Task: estimate the a fit to the RPA's screening (on r2SCAN's bands) result for ordered Mg₀.₅Zn₀.₅S [Pna2₁, #33].
Answer: screening wave vector 1.24 Å⁻¹